Simulation summary

r2SCAN meta-GGA run on GeSSn2Te2 (P3m1, #156), under 2 GPa pressure (remark: without LO-TO splitting) finished: highest phonon wavenumber at q = 0 (without LO–TO splitting) = 207 1/cm
PET-OMat-S (machine-learned potential) run on Ba2PbS3 (P-3m1, #164) (remark: without LO-TO splitting) finished: highest phonon wavenumber at q = 0 (without LO–TO splitting) = 226 1/cm
DFT (PBEsol) run on LiNiSiY (F-43m, #216), fixed LiYPdSi cell (remark: without LO-TO splitting) finished: highest phonon wavenumber at q = 0 (without LO–TO splitting) = 359 1/cm
DFT (PBEsol) run on wurtzite-kesterite silver zinc tin sulfide (remark: without LO-TO splitting) finished: highest phonon wavenumber at q = 0 (without LO–TO splitting) = 342 1/cm
DFT (PBEsol) run on Hg5S5TeZn (Cm, #8), fixed Pb5ZnS5Te cell (remark: without LO-TO splitting) finished: highest phonon wavenumber at q = 0 (without LO–TO splitting) = 320 1/cm
DFT (PBEsol) run on As4SnTl2Zn (I-42m, #121) (remark: without LO-TO splitting) finished: highest phonon wavenumber at q = 0 (without LO–TO splitting) = 218 1/cm
DFT (PBEsol) run on La3LuS4 (Cmmm, #65) (remark: without LO-TO splitting) finished: highest phonon wavenumber at q = 0 (without LO–TO splitting) = 295 1/cm
PET-OMAD-S (machine-learned potential) run on Ag2BaPb2 (I4/mmm, #139) (remark: without LO-TO splitting) finished: highest phonon wavenumber at q = 0 (without LO–TO splitting) = 128 1/cm
r2SCAN meta-GGA run on K2MnI5Br (I4mm), on the lattice of Rb2MnI5Br (remark: without LO-TO splitting) finished: highest phonon wavenumber at q = 0 (without LO–TO splitting) = 239 1/cm
r2SCAN meta-GGA run on hafnium(IV) nitride (Pnma, #62) (remark: without LO-TO splitting) finished: highest phonon wavenumber at q = 0 (without LO–TO splitting) = 796 1/cm
MACE-MPA-0 (machine-learned potential) run on CaLa2O6Sn (R3, #146) (remark: without LO-TO splitting) finished: highest phonon wavenumber at q = 0 (without LO–TO splitting) = 566 1/cm
r2SCAN meta-GGA run on MgCd3O4 (P-43m) (remark: without LO-TO splitting) finished: highest phonon wavenumber at q = 0 (without LO–TO splitting) = 509 1/cm